- α-CsPbI$_{3}$: r2SCAN+rVV10, averaged at 300 K ⟨m$_{h}$*⟩ 0.15 m₀
- CaCd$_{2}$As$_{2}$ (P-3m1): r2SCAN+rVV10, averaged at 300 K ⟨m$_{h}$*⟩ 0.38 m₀
- WMo$_{2}$Se$_{4}$S$_{2}$ (P3m1): r2SCAN+D4, averaged at 300 K ⟨m$_{h}$*⟩ 1.26 m₀
- CaPbBr$_{4}$ (Fdd2): r2SCAN, averaged at 300 K ⟨m$_{h}$*⟩ 2.24 m₀
- MgCd$_{2}$As$_{2}$ (P-3m1): r2SCAN+rVV10, averaged at 300 K ⟨m$_{h}$*⟩ 0.53 m₀
- CaNb$_{2}$O$_{4}$ (Pbcm): r2SCAN, averaged at 300 K ⟨m$_{h}$*⟩ 0.71 m₀
- Ga$_{2}$GeO$_{5}$ (C2/c): r2SCAN, averaged at 300 K ⟨m$_{h}$*⟩ 2.80 m₀
- CaGa$_{2}$P$_{2}$ (P6$_{3}$/mmc): r2SCAN+rVV10, averaged at 300 K ⟨m$_{h}$*⟩ 0.19 m₀
- CdSnTeO6 (P312): a calculation of effective masses (r2SCAN on HSE06's structure, without spin-orbit coupling) ⟨m$_{h}$*⟩ 4.34 m₀, electron effective mass for density of states calculations 0.27 m₀, smallest principal value of the conduction-band effective mass tensor 0.27 m₀, electron effective mass in the heaviest direction 0.31 m₀, vertical energy gap from the conduction band edge to the next band up 4.38 eV, hole density-of-states effective mass 8.06 m₀
- double perovskite Sr$_{2}$LuSbO$_{6}$ (P2$_{1}$/c): a calculation of effective masses (r2SCAN on HSE06's structure, without spin-orbit coupling) ⟨m$_{h}$*⟩ 2.41 m₀, electron effective mass for density of states calculations 0.40 m₀, smallest principal value of the conduction-band effective mass tensor 0.40 m₀, electron effective mass in the heaviest direction 0.42 m₀, vertical energy gap from the conduction band edge to the next band up 0.46 eV, hole density-of-states effective mass 3.14 m₀
- Tl2SnCl6 (Fm-3m): r2SCAN+rVV10, averaged at 300 K ⟨m$_{h}$*⟩ 1.53 m₀
- BI3 (P63/mmc): r2SCAN+D4, averaged at 300 K ⟨m$_{h}$*⟩ 1.18 m₀
- HfSBr$_{2}$ (Immm): r2SCAN+rVV10, averaged at 300 K ⟨m$_{h}$*⟩ 0.56 m₀
- LuBr3 (R-3): r2SCAN, averaged at 300 K ⟨m$_{h}$*⟩ 1.41 m₀
- BaHf$_{2}$SnO$_{6}$ (R3m): r2SCAN+rVV10, averaged at 300 K ⟨m$_{h}$*⟩ 1.23 m₀
- SrZn$_{2}$P$_{2}$ (P-3m1): r2SCAN, averaged at 300 K ⟨m$_{h}$*⟩ 0.37 m₀
- LuMg2SbO6 (R3): a calculation of effective masses (r2SCAN on HSE06's structure, without spin-orbit coupling) ⟨m$_{h}$*⟩ 7.72 m₀, electron effective mass for density of states calculations 0.41 m₀, smallest principal value of the conduction-band effective mass tensor 0.42 m₀, electron effective mass in the heaviest direction 0.42 m₀, vertical energy gap from the conduction band edge to the next band up 3.62 eV, hole density-of-states effective mass 19.19 m₀
- Cd$_{5}$Te$_{4}$Cl$_{2}$ (R3m): r2SCAN+rVV10, averaged at 300 K ⟨m$_{h}$*⟩ 0.85 m₀
- BaYCuSe$_{3}$ (Cmcm): r2SCAN+rVV10, averaged at 300 K ⟨m$_{h}$*⟩ 0.74 m₀
- Na$_{5}$AgSb$_{2}$S$_{6}$ (Pm): a calculation of effective masses (r2SCAN on HSE06's structure, without spin-orbit coupling) ⟨m$_{h}$*⟩ 1.21 m₀, hole effective mass in the lightest direction 0.53 m₀, largest principal effective mass of holes 21.9 m₀, hole density-of-states effective mass 1.73 m₀, splitting between the top two valence bands at the VBM 0.53 eV, closest approach in energy of the top valence band to the next lower band around the VBM 0.36 eV
- RbPb2Nb3O10 (Pc): r2SCAN, averaged at 300 K ⟨m$_{h}$*⟩ 0.90 m₀
- Li10Hf2MoN8 (C2/m): r2SCAN, averaged at 300 K ⟨m$_{h}$*⟩ 0.70 m₀